Computed values

According to r²SCAN molecular dynamics, the recoil ejection of Cl from the surface of reconstructed m-HfO₂(001) (initially bare) with 0.9 per nm² of O→2 Cl substitutions (topmost Cl, bonded to 1 surface Hf atom, initial velocity along the outward normal, 1.06 nm² supercell, T = 0 K) (remark: not checked against measurements; the fragment may still share charge with the slab where its flight was stopped) has an estimated final outward KE of ejected Cl following a recoil of 6.837 eV of 0.34 eV. At the r²SCAN molecular dynamics level, the recoil ejection of Cl from the surface of rearranged amorphous InGaZnO₄ with OH, then modified by adding 0.9 HCl per nm² (topmost Cl, bonded to 1 surface In atom, initial velocity along the outward normal, 1.16 nm² supercell, T = 0 K) (remark: not checked against measurements; a learned potential made the glass) shows an estimated final outward KE of ejected Cl following a recoil of 5.082 eV of 0.36 eV and an estimated final outward KE of ejected Cl following a recoil of 6.229 eV of 1.51 eV.